ruthenium monosilicide in Pm3̄m, isolated [111] nanowire with a diameter of 0.56 nm, made, 10-atom Ru₅Si₅ repeat unit by DFT-r2SCAN (remark: this method missed its lab check on elements' work functions; magnetic here, unlike the bulk, perhaps spuriously) -> work function 4.48 eV
HI adsorbed on Ru(0001) by detailed balance with unit sticking on RPBE//rev-vdW-DF2 (remark: the same calculation in rev-vdW-DF2 missed its lab check on binding energies; some starts fell apart, so it may be short-lived) -> log10 of the desorption rate constant in s⁻¹ (200 °C) 13.2, log10 of the desorption rate constant in s⁻¹ (300 °C) 13.3, log10 of the desorption rate constant in s⁻¹ (400 °C) 13.5
rutile germanium oxide, point defect Sb_Ge, defect charge +1, conc. 1E20 cm-3, w/o free-carrier scattering, directional avg. by r²SCAN + T-matrix and Boltzmann transport (remark: this method missed its lab check on dopants that give free carriers; the defect's scattering is probably a little low) -> lattice thermal conductivity at 300 K (free paths limited by boundaries to 20 nm) 14.4 W/(m K), lattice thermal conductivity at 300 K (free paths limited by boundaries to 100 nm) 25.7 W/(m K), lattice thermal conductivity at 300 K (free paths limited by boundaries to 1000 nm) 39.3 W/(m K)
4H-SiC in P63mc, interstitial C, 4H polytype, charge -1, spin 1/2, about Cs symmetry, nucleus: C with 1 C at 1.43 Å and 2 Si at 1.78 Å, with the most spin by r²SCAN on HSE06 geometries -> net spin on the atom (in its Voronoi cell) 0.606 electrons
bilayer of α-In2Se3-type Ga2S3 (fourfold side down) in AbBcA AcCbA stacking, stacking listed bottom to top, anions in uppercase by optB86b-vdW (remark: not checked against measurements; sensitive to the choice of valence shells) -> energy relative to AbBcA BaAcB stacking 72.05 meV per unit cell, interlayer spacing between the facing atomic planes 3.737 Å
gas-phase dissociative electron attachment e⁻ + AlH2(hmds) → AlH(hmds) + H⁻, hmds: bis(trimethylsilyl)amido by PBE0-D3(BJ)//ωB97X-D3(BJ) (remark: not checked against measurements) -> thermochemical threshold energy at 0 K 2.81 eV
coherent epitaxial V layer on clean TaC(100) by DFT-PBEsol (remark: the same calculation in r2SCAN+rVV10 missed its lab check on wetting) -> energy per atom to add monolayer 1 from the unstrained bulk metal (negative if it wets) 0.93 eV, energy per atom to add monolayer 2 from the unstrained bulk metal -0.63 eV, energy per atom to add monolayer 3 from the unstrained bulk metal -0.04 eV, change in surface energy from the first monolayer, against the bulk metal 1.51 J/m²
amorphous In-Ga-Zn oxide (In:Ga:Zn = 2:1:3), O atom (bonded to 1 In and 3 Zn; 3.30 Å from the defect) at an O vacancy holding one H (charge +1; as H on metal; the missing O was bonded to 1 In and 2 Zn; nearest metals Zn at 2.0 Å, Zn at 2.2 Å, In at 2.5 Å, Zn at 3.0 Å and In at 3.1 Å) by LAK on r²SCAN geometries (remark: such values missed their lab check; a learned potential made the glass) -> quadrupole coupling C_Q of ¹⁷O -1.85 MHz
AlF₃ in amorphous form, reaction AlBr* + F* + SiBr4(g) → AlBr2* + SiFBr3(g) at a top Al atom (originally bonded to 5 F), surface area of 1.39 nm² per cell by RPBE//r²SCAN+rVV10 (remark: not checked against measurements; one site of one small amorphous model) -> reaction energy of the ligand's uptake 0.09 eV
amorphous oxide with a metal composition of In:Ga:Zn = 1:1:2, O atom (bonded to 2 In, 1 Ga and 1 Zn; 3.27 Å from the defect) at an O vacancy holding one H (charge +1; as H on metal; the missing O was bonded to 2 In and 2 Zn; nearest metals In at 1.9 Å, Zn at 2.5 Å, In at 2.6 Å, Zn at 3.0 Å and Zn at 3.4 Å) by DFT-r2SCAN (remark: such values missed their lab check; a learned potential made the glass) -> quadrupole coupling C_Q of ¹⁷O -1.66 MHz, field-gradient asymmetry η 0.82
Ga-doped wurtzite Al₀.₇₅Sc₀.₂₅N with Ga on 8.33% of cation sites, (0001) film, biaxial strain ε = +3%, one Al₃₂Sc₁₂Ga₄N₄₈ quasirandom cell, lowest-lying unconstrained +P to −P path found, 48 f.u. by DFT-PBEsol (remark: not checked against measurements) -> switching barrier 51.2 meV per formula unit
β-ZrF4(100), reaction Zr* + 4 F* + 2 HBr(g) → Zr vacancy + ZrF2Br2(g) + 2 HF(g) at a top Zr atom (originally bonded to 6 F), 1.54 nm² cell by rev-vdW-DF2//r²SCAN+rVV10 (remark: r2SCAN+rVV10 missed its lab check on which materials etch) -> overall reaction energy per atom removed 3.02 eV
Gd-doped wurtzite Al₀.₈₃Sc₀.₁₇N with Gd on 8.33% of cation sites, stress-free, Al₃₆Sc₈Gd₄N₄₈ SQS supercell, one configuration by r²SCAN+rVV10 -> mean Born effective charge of Al (perpendicular to c) 2.62 e, mean Born effective charge of Al (along c) 2.73 e, mean Born effective charge of Gd (perpendicular to c) 3.06 e, mean Born effective charge of Gd (along c) 3.34 e, mean Born effective charge of Sc (perpendicular to c) 3.03 e, mean Born effective charge of Sc (along c) 3.30 e
zincblende Ga₀.₇₅Sc₀.₂₅N containing compensating cation vacancies (4.17% of cation sites) and nitrogen vacancies (4.17% of nitrogen sites), stress-free, Ga₃₄Sc₁₂N₄₆ SQS supercell, one configuration by r²SCAN+rVV10 -> effective coordination number of Sc 3.9, mean bond length of Sc 2.068 Å, effective coordination number of Ga 3.8, mean bond length of Ga 1.946 Å, effective coordination number of N 3.8, mean bond length of N 1.970 Å
amorphous indium zinc oxide (1:1 In:Zn) with one O replaced by F, O site whose first shell was Zn (1.93, 1.95, 2.18 Å) and In (2.05 Å), electron chemical potential at the CBM, atomic chemical potentials set by ½F₂ and ½O₂ by DFT-HSE06 (remark: a learned potential made the glass; not checked against measurements; one site in one model; includes a lasting rearrangement of the glass) -> formation energy (charge -1) 3.57 eV
3R-molybdenum(IV) sulfide in R3m, point defect P_Mo by DD-RSH-CAM -> distance from the P atom to its nearest neighbour, S (charge 0) 2.18 Å, displacement of the P atom from the lattice site (charge 0) 0.63 Å, distance from the P atom to its nearest neighbour, S (charge -1) 2.20 Å, displacement of the P atom from the lattice site (charge -1) 0.60 Å
amorphous MgSiO₃ network, reaction Si-O + H2O → Si-OH + H-O of one molecule with one Si-O bond, at one 1.62 Å bond picked as typical, with the attacked Si bonded to 4 O, and the leaving O to 1 Si and 2 Mg at angles of 98° and 130° to the bond, in the product by r²SCAN+rVV10 (remark: a learned potential made the glass; other bonds change too; the attacked bond doesn't fully break) -> distance from the attacked Si to the leaving O 1.76 Å, distance from the attacked Si to the molecule's O 1.82 Å, distance from the molecule's O to the transferred H 3.15 Å, distance from the leaving O to the transferred H 1.00 Å
hydrogen adatom on NH-precovered iridium (111) (5.8 × 10¹⁴ NH per cm²), in-plane cell area 1.03 nm² by RPBE//rev-vdW-DF2 (remark: the same calculation in rev-vdW-DF2 missed its lab check on clean surfaces) -> formation energy (against H2(g)) -0.35 eV, change in adsorption energy from the clean surface (positive if weaker) 0.02 eV
elementary step hfac* + H₂O* → H(hfac)* + OH* over Rh(111), Hhfac: hexafluoroacetylacetone (enol), hfac: hexafluoroacetylacetonate by r²SCAN+rVV10//rev-vdW-DF2 (remark: the same calculation in rev-vdW-DF2 missed its lab check; the saddle is mainly another motion than the bond's breaking; the slab's lower magnetic state isn't used) -> activation barrier from the separately adsorbed reactants 0.14 eV
ring fragment cyclo[CH(SiH₂)CHCHCHCH] adsorbed on the Si-terminated TaSi₂(101̄2) facet by rev-vdW-DF2 -> net Bader charge on the adsorbate -1.58 e, work function change on adsorption (one adsorbate per 1.53 nm²) -0.50 eV, highest harmonic wavenumber of the adsorbate 3122 cm-1
gaseous ZrF4, N₂ bath gas at 100 Pa, reactant at 10 Pa by PBE0-D3(BJ) (remark: not checked against measurements) -> log10 of the equilibrium fraction of formula units that are monomers (100 °C) -0.3, log10 of the equilibrium fraction of formula units that are monomers (200 °C) 0.0, log10 of the equilibrium fraction of formula units that are monomers (300 °C) 0.0, log10 of the equilibrium fraction of formula units that are monomers (400 °C) 0.0
low-density a-InGaZnO₄ (ρ = 5.24 g/cm³), O atom (neighbours Zn at 1.89 Å (which has 4 O), Zn at 2.02 Å (4 O), In at 2.15 Å (5 O), In at 2.17 Å (6 O); 2.45 Å from the defect) at interstitial H (charge 0; as H on metal; nearest metals Zn at 1.7 Å, Zn at 2.3 Å, Zn at 2.9 Å, Ga at 3.1 Å and In at 3.4 Å) by HSE06 on r²SCAN geometries (remark: a learned potential made the glass; this form is never the stable one in HSE06) -> net s spin on the atom (in its PAW sphere) 0.006 electrons, net p spin on the atom (in its PAW sphere) 0.067 electrons
the aqueous cleavage of the Si-Si bond of Si(SiH3)(CH3)(OH)-SiH3 (a cluster model of silicon with carbon) by F⁻, 3 further explicit waters, etchant at 1 mol/L, associative path by r²SCAN-D4/SMD//B3LYP-D4 (remark: this method missed its lab check; the change with temperature is unreliable) -> log10 of the Eyring rate per bond in s⁻¹ (80 °C, 1 mol/L of etchant) 1.7
gas-phase dissociative ionization e⁻ + YH(OEt)2 → Y(OEt)2⁺ + H + 2 e⁻ by ωB97M-V//ωB97X-D3(BJ) (remark: not checked against measurements) -> thermochemical threshold energy at 0 K 8.36 eV